Calculated properties

HSE06 hybrid DFT gives a neutral oxygen interstitial in orthorhombic N6 Sr1 (Fddd) (56-atom supercell, N-rich conditions) an E_f of 0.92 eV.
PET-OMat-S (machine-learned potential) predicts that a neutral magnesium vacancy in trigonal ordered Mg0.25Cd0.5Hg0.25S (P3m1) (32 atoms per supercell, pure elements as reference) has an E_f of 5.34 eV.
r²SCAN+rVV10 gives a neutral yttrium vacancy in cubic Ni6 Sn1 Y12 (Im-3) (38 atoms per supercell, pure elements as reference) an E_f of 2.72 eV.
DFT (PBEsol) predicts that a neutral zirconium vacancy in C15 ZrMo2 (Fd-3m) (24-atom supercell, Zr-rich conditions) has an E_f of 5.67 eV.
DFT (PBEsol) predicts that a neutral barium vacancy (6-fold site) in rhombohedral Ba4 Ni1 O6 (R-3c) (44 atoms per supercell, pure elements as reference) (remark: doubtful) has an E_f of 6.08 eV.
MACE-MPA-0 (machine-learned potential) gives a neutral sulfur vacancy (site 5 of 7) in triclinic ordered Mg0.125Zn0.875S0.875Te0.125 (P1) (32 atoms per supercell, pure elements as reference) an E_f of 3.24 eV.
r2SCAN meta-GGA gives a neutral yttrium-on-indium antisite defect (9-fold site) in trigonal In5 Pd1 Y3 (P31m) (27 atoms per supercell, pure elements as reference) an E_f of 2.79 eV.
PET-OMAD-S (machine-learned potential) predicts that a neutral Ca vacancy (site 2 of 4) in Ca6RhPt (Amm2) (24-atom cell, from the pure elements) has an E_f of 1.68 eV.